Computed values

a (001)-oriented N1 Sc2 surface in I41/amd (d_slab = 4.7 Å) was studied in SCAN+rVV10 (remark: doubtful: it includes the strain energy of another functional's geometry), where its surface energy equals 1.4 J/m2.
Within GGA-PBEsol, F3 In1 Tl1 in I4/mmm is found to have a theoretical smallest direct gap of 3.084 eV.
Within GGA-PBEsol, Co3 Ir1 Nb2 in P63/mmc is found to have a bulk modulus of 274 GPa.
Within HISS, a (010)-oriented Cd3 S3 Te1 Zn1 surface in Cm (d_slab = 10.3 Å) is found to have a theoretical smallest direct gap of 2.850 eV.
a (101)-oriented Al1 Sb2 Ti5 surface in I4/mcm (d_slab = 4.6 Å) was studied in GGA-PBEsol, where its theoretical band gap equals 0.0 eV.
Within HSE, a (100)-oriented slab of Al1 Bi1 O3 (~8 Å thick, indexed on the ordered crystal's axes) is found to have an electron affinity of 2.7 eV.
Within PBEsol+DMFT, a (110)-oriented Co1 Cr1 Mn1 Si1 surface in F-43m (d_slab = 4.0 Å) is found to have a largest lasting moment of a d shell in the paramagnet of 3.452 μB and a largest instantaneous moment of a d shell of 3.632 μB.
A cadmium substitutional on aluminum (site 1 of 2) in defect chalcopyrite HgAl2S4 (1/10 substitution) was studied in r²SCAN+D3(BJ)-ATM, where its substitution energy equals 3.2 eV.
LaCuZnGa2 in I-4m2 was studied in r²SCAN+SOC, where its volume equals 19 Å³/atom.
Within GGA-PBEsol, a (100)-oriented Ge1 Nb8 surface in Fmmm (d_slab = 9.2 Å) is found to have a density of states within about 0.2 eV of the Fermi level of 1.134 states/eV per atom.
Within HISS, a (001)-oriented Fe1 Zn2 surface in Cmcm (d_slab = 8.4 Å) (remark: doubtful: it includes the strain energy of another functional's geometry) is found to have a surface energy of 1.1 J/m2.
Within GGA-PBEsol, Mg6PtGa2 in P-62m is found to have a shear modulus (Hill average) of 26.66 GPa, a Young's modulus (Hill average) of 68.46 GPa, an elastic constant C11 of 109.4 GPa, an elastic constant C12 of 33.67 GPa, an elastic constant C13 of 42.54 GPa and an elastic constant C33 of 51.26 GPa.
Within r²SCAN+SOC, Mg7Ga4 in P-6m2 is found to have a density of states within about 0.4 eV of the Fermi level of 0.278 states/eV per atom.
Within DFT-LDA, a zinc substitutional on indium (next to 4 P) in Al1 As1 In4 P4 in I-4m2 (Zn doping level: 12.5%) is found to have a theoretical widest gap near the Fermi level of 0.605 eV and a theoretical gap between filled and empty levels of 0.000 eV.
Within optB88-vdW, a (10-11)-oriented C3 Nb2 Ta2 surface in R-3m (d_slab = 10.7 Å) (remark: doubtful: it includes the strain energy of another functional's geometry) is found to have a surface energy of 3.1 J/m2.
Within rev-vdW-DF2, a (100)-oriented Al1 Ga1 S4 Sr1 surface in P4/nbm (d_slab = 11.0 Å) is found to have a surface energy of 0.4 J/m2.
Ni substituting for Sn in Cu3Sn in P63/mmc (1 in 6) was studied in PBEsol+DMFT, where its largest lasting moment of a d shell in the paramagnet equals 0.196 μB and its largest instantaneous moment of a d shell equals 0.982 μB.
a (001)-oriented Ca3 Mg4 surface in I4/mmm (d_slab = 14.7 Å) was studied in GGA-PBEsol, where its work function equals 2.9 eV.
Ba substituting for Sr in SrSeO4 in P21/c (1 in 4) was studied in HSE, where its lattice constant a equals 7.003 Å, its lattice constant b equals 7.473 Å, its lattice constant c equals 8.786 Å, its mean distance from the doped site to its 9 nearest neighbours equals 2.804 Å and its change in volume per atom equals 3.572 %.
Sb substituting for Te in Be2CuGaTe4 in I-42m (1 in 16) was studied in HSE, where its theoretical widest gap near the Fermi level equals 1.198 eV and its theoretical gap between filled and empty levels equals 0.000 eV.
Ga8 S2 Se5 Te1 in Pm was studied in HISS, where its theoretical widest gap near the Fermi level equals 2.132 eV and its theoretical gap between filled and empty levels equals 2.132 eV.
A neutral vacancy on the zirconium sublattice (site 1 of 2) in N4 Y1 Zr3 in Cmmm (supercell size: 32 atoms) was studied in HISS, where its density of states within about 0.4 eV of the Fermi level equals 0.187 states/eV per atom.
A neutral vacancy on the germanium sublattice (5-fold site) in Ca2 Cu4 Ge3 Zn1 in P-4m2 (vs. pure elements, 30 atoms/cell) was studied in r²SCAN, where its defect formation energy equals 1.9 eV.
Ga substituting for C in C in Fd-3m (1 in 54) was studied in PBEsol+D3(BJ) (remark: doubtful), where its net spin moment of the cell equals 0.394 μB and its largest spin moment on one atom equals 0.048 μB.